| Compound | Symmetry | System | Method | Mean atomic volume [Å^3/atom] |
|---|---|---|---|---|
| Pb₆S₅Se | C2/m, #12 | (001) in-plane biaxial strain of +1.5% | DFT-r2SCAN | 27.6 |